r2SCAN+rVV10//rev-vdW-DF2 gives the reaction AlCpI2* → AlI2* + (Cp)* on Al-terminated Ni2Al3(10-11) (remark: the same calculation in rev-vdW-DF2 missed its lab check) an energy of the transition state relative to the gas-phase reactant of -2.34 eV. ωB97M-V/SMD//B3LYP-D4 gives the third transition state in the aqueous cleavage of the Si-O bond of Si(OH)3-OSn(OH)3 (a cluster model of a silicate of Sn) by HF (3 further explicit waters, etchant at 1 mol/L, associative path; at this point: Si-O breaks) a Si-O Wiberg bond order (bond to the leaving group) of 0.22, an intrinsic atomic orbital charge on the central Si of 1.95 e and an intrinsic atomic orbital charge on the leaving O of -0.88 e. ωB97M-V/SMD//B3LYP-D4 with 12 explicit outer waters gives Zn(C3H4N2)2(OH)(H2O)⁺ (aq) (tetrahedral, singlet, ligand bound by 2 ring N, protonated at ring N ×2; ligand, in any protonation state: imidazole) a total intrinsic atomic orbital charge on the outer waters of 0.08 e. RPBE on rescaled r2SCAN geometries predicts that an isolated 0.45 nm thick (100) slab of hafnium nitride (Fm-3m) (2 atomic layers) (remark: not checked against measurements) has an excess energy over the bulk crystal (0 K) of 0.422 eV/atom and an excess energy per nominal surface area (0 K) of 1.30 J/m². ωB97M-V/C-PCM//B3LYP-D4 gives Si–O bond cleavage in Si(OH)3-OGa(OH)2(H2O) (gallium silicate cluster model) by HF with H3O⁺ in aqueous solution (3 further explicit waters, etchant at 1 mol/L, its parts already together, associative path) (remark: this method missed its lab check; includes the metal's uptake of water; the metal may hold too few waters; forms with a further bridge, which can be much lower, were left out) a Gibbs energy of the third intermediate relative to the separated reactants (adduct, 25 °C) of -29.1 kJ/mol, a Gibbs energy of the fourth transition state relative to the separated reactants (H transfer, 25 °C) of -11.7 kJ/mol, a Gibbs energy of the fourth intermediate relative to the separated reactants (adduct, 25 °C) of -58.7 kJ/mol, a Gibbs energy of the fifth transition state relative to the separated reactants (Si-O breaks, 25 °C) of -24.6 kJ/mol and a Gibbs energy of the product complex relative to the separated reactants (25 °C) of -51.9 kJ/mol. r2SCAN+rVV10 predicts that AlMe2(OiPr) adsorbed on hydroxylated wurtzite ZnO(0001), with 5.6 bridging OH per nm² (coverage 0.92 per nm², intact) (remark: the slab has an unscreened polarization field; a bond of the surface opens) has a net Bader charge on the adsorbate of 0.14 e and a vacuum level shift on adsorption of 0.67 eV. HSE06 on r2SCAN geometries gives a Ga atom (bonded to 4 O; 3.85 Å from the defect) at interstitial H (charge -1; as a hydroxyl; nearest metals Ga at 2.5 Å, Ga at 2.6 Å, Zn at 2.6 Å, Zn at 2.9 Å and Zn at 3.4 Å) in amorphous Ga-Zn mixed oxide with a molar Ga-to-Zn ratio of 1:1 (remark: such values missed their lab check; a learned potential made the glass; metals trap two of the electrons; includes a lasting rearrangement of the glass) a quadrupole coupling C_Q of ⁷¹Ga of 13.3 MHz. r2SCAN+rVV10 predicts that the W(110) surface carrying 7.1 adsorbed sulfur atoms per nm², with no termination before adsorption (0.85 nm² cell) has a mean Bader charge (added S bonded to 3 W) of -0.80 e and a mean S-W bond length (added S bonded to 3 W) of 2.430 Å.